Within binary-encounter-Bethe (BEB) theory on G0W0 levels//ωB97X-D3(BJ), gaseous Te(NH2)2 (name: diamidotellurium) (remark: this method missed its lab check) is found to have a maximum total ionisation cross section by electron impact of 11.3 Å².